originally pristine α-quartz SiO2(0001) siloxane surface that has adsorbed 1.4 HBr per square nanometer, reaction HBr(g) → HBr(surface, split or whole), 1.44 nm² surface cell by rev-vdW-DF2//r2SCAN+rVV10 (remark: not checked against measurements; a rebuilt layer, which a real surface needn't reach) → average reaction energy from zero to this coverage -0.76 eV, coverage-averaged reaction energy, 0.7 nm⁻² → this coverage -0.75 eV
cubic boron nitride (BN) (space group F-43m, cubic), Si atom occupying a N lattice site, q = +2, S = 3/2, without phonon–carrier scattering, n_def = 1×10²⁰ cm⁻³ by r2SCAN + T-matrix and Boltzmann transport (remark: this method missed its lab check on dopants that give free carriers; leaves out scattering by the defect's spin or reorientation) → mean phonon-defect scattering rate τ⁻¹ at 3 THz from the mass perturbation VM alone 0.029 ns⁻¹, mean phonon-defect scattering rate τ⁻¹ at 4 THz from the mass perturbation VM alone 0.098 ns⁻¹, mean phonon-defect scattering rate τ⁻¹ at 6 THz from the mass perturbation VM alone 0.59 ns⁻¹, mean phonon-defect scattering rate τ⁻¹ at 8 THz from the mass perturbation VM alone 2.4 ns⁻¹, mean phonon-defect scattering rate τ⁻¹ at 12 THz from the mass perturbation VM alone 28 ns⁻¹, mean phonon-defect scattering rate τ⁻¹ at 16 THz from the mass perturbation VM alone 63 ns⁻¹